Calculated properties

- C5H13Cl3N2Cd (space group P21): HLE17 calculated band gap Eg 5.4 eV